{"compound": "Sr2Fe3O5", "space_group": "Cmmm", "system": "spins ferromagnetic", "method": "SOGGA11", "electronic density of states near the Fermi level (within about 0.4 eV) [states/eV per atom]": 0.658, "spin polarization near EF [%]": -63.99, "largest atomic spin magnetic moment [μ_B]": 2.979}
{"compound": "HfTiZr2O2", "space_group": "P1", "system": "at 6 GPa", "method": "r²SCAN", "electronic density of states near the Fermi level (within about 0.4 eV) [states/eV per atom]": 0.314}
{"compound": "PtGeNiSi3", "space_group": "Pm", "system": "on the lattice of PtPdNiSi3", "method": "GGA-PBEsol", "electronic density of states near the Fermi level (within about 0.4 eV) [states/eV per atom]": 0.314}
{"compound": "Cd2SnHg3Te6", "space_group": "Cm", "system": "at 6 GPa", "method": "r²SCAN", "electronic density of states near the Fermi level (within about 0.4 eV) [states/eV per atom]": 0.277}
{"compound": "MgScAu4Zn2", "space_group": "R-3m", "system": "R-3m order with 100% unlike pairs", "method": "DFT-LDA", "electronic density of states near the Fermi level (within about 0.4 eV) [states/eV per atom]": 0.359}
{"compound": "Ba3Al2GeSi", "space_group": "Imm2", "method": "AM05", "electronic density of states near the Fermi level (within about 0.4 eV) [states/eV per atom]": 0.519}
{"compound": "Zr4S2Se5Te", "space_group": "P3m1", "system": "-0.75% biaxial strain in the (0001) plane", "method": "rev-vdW-DF2", "electronic density of states near the Fermi level (within about 0.4 eV) [states/eV per atom]": 0.214, "E_strained − E_unstrained [meV/atom]": 1.053, "mean in-plane stress σ∥ (positive = tensile) [GPa]": -0.893}
{"compound": "Cd4Cu2S5O", "space_group": "C2/m", "system": "on the lattice of Ca4Cu2S5O", "method": "r²SCAN", "electronic density of states near the Fermi level (within about 0.4 eV) [states/eV per atom]": 0.171}
{"compound": "CrMoP2", "space_group": "P-6m2", "system": "P-6m2 order with 19% unlike pairs", "method": "rev-vdW-DF2", "electronic density of states near the Fermi level (within about 0.4 eV) [states/eV per atom]": 0.562}
{"compound": "AlCu11", "space_group": "C2/m", "method": "HSE", "electronic density of states near the Fermi level (within about 0.4 eV) [states/eV per atom]": 0.228}
{"compound": "Hf2CrSi2", "space_group": "C2/m", "system": "spins alternating (010) planes", "method": "MS1", "electronic density of states near the Fermi level (within about 0.4 eV) [states/eV per atom]": 0.544, "largest atomic spin magnetic moment [μ_B]": 2.098}
{"compound": "WFeB2", "space_group": "Pnma", "method": "GGA-PBEsol", "electronic density of states near the Fermi level (within about 0.4 eV) [states/eV per atom]": 0.460}